Simulation summary

second transition state in the aqueous cleavage of the Si-N bond of Si(OSi(OH)3)(OH)2-NHSiH3 (a cluster model of nitride with silica on it) by HF with HCl, 3 further explicit waters, etchant at 1 mol/L, its parts already together, associative path; at this point: Si-N breaks
functional: ωB97M-V/SMD//B3LYP-D4
Si–N(leaving group) Wiberg bond index: 0.18
intrinsic atomic orbital (IAO) charge on the Si center: 1.95 e
intrinsic atomic orbital (IAO) charge of the departing nitrogen: -0.98 e

bilayer of GaSe-type Ga2SSe (S-Ga-Ga-Se from the bottom) on GaSe in AbbA CaaC stacking, stacking notation starts at the bottom, capitals mark anions, common in-plane lattice imposed on the layers
functional: optB86b-vdW
remark: not checked against measurements
out-of-plane potential difference (top minus bottom, in vacuum): 252.3 mV
in-plane rigid-layer mode frequency: 13.7 cm^-1
interlayer breathing mode frequency in the rigid-layer approximation: 26.0 cm^-1

Mo(CH2CHCHCH2)3_ads → Mo(CH2CHCHCH2)2_ads + CH2CHCHCH2_ads on the Mo(110) slab (areal density of preadsorbed CH2CHCHCH2 = 1.7 nm⁻²), supercell area of 1.75 nm²
functional: r²SCAN+rVV10//rev-vdW-DF2
remark: the same calculation in rev-vdW-DF2 missed its lab check on clean surfaces' barriers; the barrier may be far too high, as the path may not begin at the reactant's lowest pose; a lower path, on which other bonds change too, may exist; any barrier to entering the layer is left out; only an estimate, as no saddle converged
ETS − E(gas-phase reactant): -1.89 eV

SiH3CH3* → SiH2CH3* + H* on NbSi2(10-12), Si-terminated, 7.8 CH3O nm⁻² precoverage, supercell area of 1.53 nm²
functional: harmonic transition-state theory on r²SCAN+rVV10//rev-vdW-DF2
remark: the same calculation in rev-vdW-DF2 missed its lab check on clean surfaces' barriers; the surface itself rearranges; the layer rearranges into a higher form than its reference, and a lower one may exist; the barrier may be far too high, as the top wasn't joined to the reactant; no saddle, as the path falls straight to the products
log10 of the reactive sticking probability at 300 °C, assuming no blocking by the layer: -13.0

α-cristobalite SiO2(101) with 4.9 single silanols per nm², band of the bend of OH bonded to Si (mixed with the Si-O stretch of OH bonded to Si; motion of the slab's own bonds; the lower in wavenumber of 2 such; one mode per cell) at the reacting site before the step Hf-O-H* + ZnEt2 → Hf-O-ZnEt* + C2H6 (earlier: HfCl4 binds at O-H and loses Cl as HCl, then H2O replaces the grafted group's Cl with OH, releasing HCl (three times)), 1.6 nm² cell
functional: PBEsol
remark: not checked against measurements
infrared intensity per cell for polarization perpendicular to the surface: 80 km/mol

aqueous-phase rupture of the Ge–Si linkage in Ge(SiH3)2(OH)-SiH3, a cluster mimicking SiGe, by HF2⁻ in the presence of NH4⁺, 3 extra explicit H2O, preassociated etchant at 1 mol/L, alternative to the lowest path found, direct route, no adduct
functional: PBE0-D3(BJ)/SMD//B3LYP-D4
remark: this method missed its lab check; ωB97M-V's barriers for Ge and SiGe are far above those from measured etch rates
Δ‡G at 25 °C (greatest increase from the reactants or any preceding local minimum): 154.1 kJ/mol

m-HfO2, Ba_{Hf}–V_{O} complex, at the O site with 3 Hf neighbors (average distance 2.08 Å), spin moment 1 μB in the +1 charge state and 0 μB in the 0 charge state
functional: DD-r²SCAN
remark: one charge is never the lowest (negative U); the host also self-traps holes; from an extrapolated curve; such barriers missed their lab check, and real ones can be far lower
classical barrier to hole trapping by the defect in charge state 0, from configuration-coordinate curves: 0.00 eV
Marcus barrier height for hole trapping at the defect with charge 0: 0.00 eV

CoSi2 (#225), O interstitial migration
functional: r2SCAN
remark: not checked against measurements; one hop wasn't confirmed by a DFT saddle, so a barrier may be higher
migration barrier for 3D diffusion without ZPE correction: 1.14 eV
3D migration energy barrier Em with zero-point correction: 1.15 eV

Si on Al's site near the interface of amorphous Al2O3 on amorphous SiO2, 0.1 Å into the amorphous Al2O3 from interface 2, at a site bonded to 4 O
functional: r2SCAN
remark: one site in one model; shallow levels aren't counted; includes a wider rearrangement of the stack
energetically favored charge state with the Fermi level at the top of the valence band of amorphous Al2O3: 1 e
equilibrium charge state at EF = EC in a-Al2O3: -1 e

cubic diamond (C), B_{C}–C_{i} complex, charge 0, spin 1/2, about Cs symmetry, nucleus: C with 3 C at 1.25 to 1.44 Å and 1 B at 1.89 Å, part of the defect, 1.25 Å from the atom with the most spin
functional: r²SCAN on HSE06 geometries
net unpaired spin inside the atomic Voronoi polyhedron: -0.026 electrons

clean Ge(100)-p(2×2) with buckled dimers, Si atom (bonded to H and 3 N) of intact adsorbed SiH(NMe2)3, coverage 0.78 × 10¹⁴ cm⁻²
functional: PBEsol ΔSCF on r²SCAN+rVV10 geometries
remark: its lab check passed, but had no case like this
Si 2p3/2 binding energy (referenced to the vacuum level of the adsorbate-free surface, calibrated to one measured line): 107.21 eV

glassy MgAl2O4, one H2 molecule, at one cell's bottleneck, in a ring of 4 Al and 4 O atoms, centred 1.66 Å from the nearest atom of the undisturbed glass, closest contact H to O 1.93 Å, at the transition state
functional: r²SCAN+rVV10
remark: a learned potential made the glass; bonds of the glass change; a lower path may be missing
net Bader charge on the molecule: -0.05 e
bond length of the molecule: 0.738 Å
maximum host-atom displacement: 0.60 Å
glass strain energy: 0.53 eV